Computed values

Ti3Ir2Ge3 [P-62m] by optB88-vdW => density of states N(E) averaged over approximately EF ± 0.2 eV 0.748 states/eV per atom
Pd6Cu2Ge [P-62m] by WC => density of states N(E) averaged over approximately EF ± 0.2 eV 0.463 states/eV per atom
RuNi3Al4 [Cmmm], Au substituting for Ru, 1 in 4 by r²SCAN => density of states N(E) averaged over approximately EF ± 0.4 eV 0.441 states/eV per atom
YZr2N3 [I4/mmm], (001) surface, 20.9 Å film by LDA => calculated band gap Eg 0.0 eV
La2Y2Ge2O [I4/mmm], (100)-oriented surface, thickness t = 11.3 Å by PBEsol => work function Φ 2.9 eV
Sc2ZrPd3 [P4/mmm] by r²SCAN => a 3.253 angstrom, c 10.21 angstrom
ScAgSe2 [P-3m1], zinc at the silver position, 1/9 substitution by PBEsol => calculated largest energy gap near the Fermi level 0.269 eV, calculated highest occupied to lowest unoccupied eigenvalue gap 0.000 eV
Ge2Bi2Se5 [P-3m1] by LDA => lowest Γ-point phonon frequency excluding acoustic modes (imaginary reported as negative) 33.16 cm⁻¹
CoC4N2H8O4 [C2/m], freestanding sheet, layer number N = 1 by rVV10 => net magnetization 0.2 μB per atom
H2InAsO5 [P-1], cadmium at the indium position, 1/4 substitution by HSE06 (remark: doubtful) => calculated largest energy gap near the Fermi level 2.315 eV
Sc4PSe2S [P2/m], neutral phosphorus on the selenium site (site 1 of 2), 32-atom supercell, referenced to the pure elements by MACE-MPA-0 (machine-learned potential) => E_form 0.2 eV
LiAuS2 [C2/m], (100)-oriented surface, thickness t = 6.7 Å by MS0 => calculated direct gap Eg,dir 1.755 eV
Sr3PdSn3Bi2, (10-10) film, about 14 Å thick (on the ordered crystal's own axes) by HSE06 (remark: doubtful) => work function Φ 3.0 eV
SrGeOSe2 [P212121], (100)-oriented surface, thickness t = 9.3 Å by PBEsol => calculated direct gap Eg,dir 1.759 eV; vs experiment: bulk SrGeOSe2 (orthorhombic, P212121): band gap = 3.16 eV
CaSi3 [I4/mmm], bismuth at the silicon position (site 2 of 2), 1/48 substitution by HSE12 => density of states N(E) averaged over approximately EF ± 0.4 eV 0.245 states/eV per atom
SrAc2S2H4 [I4/mmm], (100) surface, 6.2 Å film by r²SCAN => calculated direct gap Eg,dir 1.142 eV
ScMoB2 [Amm2], (010)-oriented surface, thickness t = 9.7 Å by r²SCAN => nearest-neighbor distance averaged over all atoms 2.057 angstrom, film thickness t from the outermost nuclear positions 8.337 angstrom, smallest interatomic separation 1.733 angstrom
D4 AgSbTe2, (110)-oriented surface, thickness t = 6.0 Å by r²SCAN => calculated band gap Eg 0.5 eV; vs experiment: bulk AgSbTe2 (rocksalt, Fm-3m): band gap = 0.01 eV
W2Se3Te [P3m1], neutral selenium on the tellurium site (site 1 of 2), 36-atom supercell, referenced to the pure elements by SevenNet-0 (machine-learned potential) (remark: doubtful: it includes the strain energy of another functional's geometry) => E_form -0.9 eV
Fe2Ir4GaAl [P4/mmm] by PBEsol => a 4.228 angstrom, c 5.980 angstrom
Mo4S2TeSe5 [Pm] by LDA => calculated band gap Eg 0.7 eV
Mo2AsP [Pmc21] by HSE06 => bulk elastic modulus 211 GPa
cubic inverse perovskite Ca3GeO, arsenic at the oxygen position, 1/7 substitution by HSE06 (remark: doubtful: it includes the strain energy of another functional's geometry) => substitutional energy 6.8 eV
Sc6SnSe5 [C2/m], neutral vacant selenium site (site 3 of 3), 36-atom supercell, referenced to the pure elements by PBEsol => E_form 3.8 eV
Ni3Sb [Pm-3m], (111)-oriented surface, thickness t = 4.2 Å by HSE06 (remark: doubtful: it includes the strain energy of another functional's geometry) => E_surf 1.3 J/m^2
Ba2AuCu [Amm2], (010)-oriented surface, thickness t = 9.1 Å by r²SCAN (remark: doubtful) => density of states N(E) averaged over approximately EF ± 0.2 eV 0.820 states/eV per atom
Hg2NI [P63/mmc] by r²SCAN => V/N 29 Å³/atom
Ni7Ge2Si [I4/mmm], (100)-oriented surface, thickness t = 7.2 Å by LDA (remark: doubtful: it includes the strain energy of another functional's geometry) => E_surf 1.9 J/m^2
AcPtI, neutral vacant actinium site in a sheet, 24-atom supercell, referenced to the pure elements by r²SCAN => E_form 4.3 eV
TiSnS3Se [Cm] by r²SCAN+D3(BJ) => average interlayer distance d 5.926 angstrom
Rh2PtAl [I-4m2], neutral aluminum on the platinum site, 32-atom supercell, referenced to the pure elements by rev-vdW-DF2 (remark: doubtful: it includes the strain energy of another functional's geometry) => E_form -0.9 eV
CrMoRu6Al4 [Amm2] by WC => density of states N(E) averaged over approximately EF ± 0.4 eV 0.521 states/eV per atom, spin polarization around the Fermi energy 31.92 %, largest atomic spin magnetic moment 1.753 Bohr magnetons